Simulation summary

Compound & Symmetry & System & Theory & Remark & Result \\
\hline
gallium-doped ZrO2, antipolar orthorhombic phase (Pbca), 6.25% of cation sites doped, 1.56% of oxygen sites vacant as compensation & - & clamped to the polar phase's (001) plane at -1% biaxial strain, in its own lowest orientation, one quasi-random Zr30Ga2O63 cell & r2SCAN+rVV10 & - & CN_eff(Ga) 5.0; average first-shell bond length of Ga 1.974 Å; CN_eff(Zr) 6.7; average first-shell bond length of Zr 2.140 Å; CN_eff(O) 3.4; average first-shell bond length of O 2.128 Å \\
GaP (gallium phosphide) & F-43m, #216 & copper on the gallium sublattice at the P-core 30° Shockley partial dislocation, Burgers vector 1/6⟨112⟩, line along ⟨110⟩, glide plane (111), core structure: glide set, with its core atoms paired along the line, one defect per 15.4 Å of line & DFT-r2SCAN & - & Cu nearest-neighbour distance at the dislocation core (q = -2) 2.29 Å; Löwdin Q(Cu), core site, charge state -2 0.76 e; separation between the most favourable binding site and the centre of the dislocation core in charge state -2 1.7 Å; ΔV/V (Voronoi) of its most favorable site in the clean core (q = -2) 9.5 % \\
reaction MoCpN(CO)* → MoCpN* + CO* on Mo(110) precovered with 10.7 O per nm² & - & 1.12 nm² cell & r2SCAN+rVV10//rev-vdW-DF2 & the same calculation in rev-vdW-DF2 missed its lab check on clean surfaces' barriers; the layer rearranges into a higher form than its reference, and a lower one may exist; the layer has a lower arrangement that the search missed; the barrier may be far too high, as the path may not begin at the reactant's lowest pose & forward activation barrier from the adsorbed reactant 1.62 eV \\
planar-constrained layered hexagonal phase of Al0.67Sc0.33N with 8.33% of the cations replaced by Zn and 8.33% of the anions by O & - & stress-free, one quasi-random Al28Sc16Zn4N44O4 cell & r2SCAN+rVV10 & - & CN_eff(N) 4.5; average first-shell bond length of N 2.010 Å; CN_eff(O) 4.2; average first-shell bond length of O 2.075 Å \\
CdTe (cadmium telluride) & - & palladium substituting for cadmium & r2SCAN+rVV10 & - & nearest-neighbour distance d_NN of Pd (neighbour: Te), charge -2 2.62 Å; Pd off-site displacement, q = -2 0.05 Å \\
amorphous In-Ga-Zn-O (In:Ga:Zn = 2:1:3) & - & 90 O atoms, defect-free, quenched sample 4 & HSE06 on r2SCAN geometries & such values missed their lab check; a learned potential made the glass & site-averaged absolute value of C_Q for ¹⁷O (all O sites) 3.28 MHz; average absolute nuclear quadrupole coupling constant (C_Q) of ¹⁷O for the 28 sites with 3-fold metal coordination 4.64 MHz; average absolute nuclear quadrupole coupling constant (C_Q) of ¹⁷O for the 59 sites with 4-fold metal coordination 2.70 MHz; average absolute nuclear quadrupole coupling constant (C_Q) of ¹⁷O for the 3 sites with 5-fold metal coordination 2.12 MHz \\
SiC (silicon carbide) & P63mc, #186 & germanium replacing silicon at the carbon-core 90° Shockley partial basal dislocation, 4H polytype, Burgers vector 1/3⟨1-100⟩, line along ⟨11-20⟩, glide plane (0001), core structure: glide set, with the double-period reconstruction, one defect per 12.3 Å of line & DFT-r2SCAN & - & Ge nearest-neighbour distance at the dislocation core (q = 0) 1.96 Å; Löwdin Q(Ge), core site, charge state 0 0.88 e; separation between the most favourable binding site and the centre of the dislocation core in charge state 0 3.6 Å; ΔV/V (Voronoi) of its most favorable site in the clean core (q = 0) 6.5 % \\
ZrN(100) surface carrying 9.5 adsorbed chlorine atoms per nm², with no adsorbates beforehand & - & reaction HCl(g) → Cl(surface) + 1/2 H2(g), 0.84 nm² cell & rev-vdW-DF2//r2SCAN+rVV10 & not checked against measurements & coverage-averaged reaction energy, 0 → this coverage -1.76 eV \\